First-principles data

| compound | case | theory | remark | segregation energy from a substitutional site in bulk Rh (negative if bound) (most stable site) [eV] |
|---|---|---|---|---|
| Cr solute atom at the Σ3 (112) symmetric tilt grain boundary about [1-10] in fcc Rh | one impurity atom per 0.71 nm² | RPBE | the same calculation in r2SCAN missed its lab check | 0.02 |